Computed values

H interstitial at the coincidence-lattice interface between Al₃Sc(111) and N-terminated wurtzite AlN(0001̄), solute coverage 1 atom per 1.16 nm², 4:13 coincidence cell, 13.9° rotation, AlN strained 3.2% and 3.2% by DFT (r2SCAN) (remark: not checked against measurements; an idealized interface, with no sites tried inside the AlN; on the faces it's nearly two separate defects; the conductor would break within itself first; the fracture surfaces are metastable; includes a transfer of charge that parted faces wouldn't have) → ΔEFS of an interstitial solute, bulk Al₃Sc site to AlN fracture surface (negative if bound) -3.11 eV